With r²SCAN+rVV10, we obtain for free-standing 2H-MoSe₂ monolayer containing Cr_Mo beside V_Se a stable charge state at midgap Fermi level of 0.00 e. Calculations on O_Se point defect in suspended monolayer 1T-PtSe₂ with dielectric-dependent range-separated hybrid r²SCAN yield a stable charge state at midgap Fermi level of 0.00 e, a most positive stable charge state of 0.00 e and a lowest stable charge state of -1 e. Calculations on silver ad-atom on a single freestanding sheet of 2H-phase MoS₂ with dielectric-dependent range-separated hybrid r²SCAN yield a stable charge state at midgap Fermi level of 1 e, a most positive stable charge state of 1 e and a lowest stable charge state of 0.00 e. Calculations on a single P atom adsorbed on a suspended h-BN monolayer with dielectric-dependent range-separated hybrid r²SCAN yield a stable charge state at midgap Fermi level of 0.00 e, a most positive stable charge state of 1 e and a lowest stable charge state of -1 e. Calculations on O_ad on free-standing ML 2H-WSe₂ at 2% tensile biaxial strain with rev-vdW-DF2 yield a stable charge state at midgap Fermi level of 0.00 e. With dielectric-dependent range-separated hybrid r²SCAN, we obtain for Cl on S's site in free-standing monolayer 1T-HfS2 a stable charge state at midgap Fermi level of 1 e, a most positive stable charge state of 1 e and a lowest stable charge state of 0.00 e. With hybrid DFT (HSE06), we obtain for Mo-doped 2H-WS₂ monolayer (free-standing) with Mo replacing W and a neighbouring adsorbed H atom a stable charge state at midgap Fermi level of 0.00 e, a most positive stable charge state of 1 e and a lowest stable charge state of -1 e. Calculations on Hf adatom on freestanding monolayer 1T-SnS₂ with rev-vdW-DF2 yield a stable charge state at midgap Fermi level of 1 e. Calculations on In_Mo point defect in suspended monolayer 2H-MoTe₂ with r²SCAN+rVV10 yield a stable charge state at midgap Fermi level of 0.00 e.